Computed values

| Crystal | Space group | Method | Result |
|---|---|---|---|
| LiSrP | P63/mmc | r²SCAN | 3p orbital population per P atom (occupied states) 5.0; centre of gravity of the occupied P 3p states with respect to the top of the valence band -1.33 eV |
| Tl3Sc3HfTe8 | R-3m | r2SCAN+rVV10 | 6s orbital population per Tl atom (occupied states) 1.9; centre of gravity of the occupied Tl 6s states with respect to the top of the valence band -5.59 eV; 6p orbital population per Tl atom (occupied states) 1.1; 3d orbital population per Sc atom (occupied states) 1.7; centre of gravity of the occupied Sc 3d states with respect to the top of the valence band -2.79 eV; 5d orbital population per Hf atom (occupied states) 2.7 |